Simulation summary

Compound, Symmetry, Theory, Volume [Å³/atom]
HfAl3C3, #194, DFT-r2SCAN, 11.5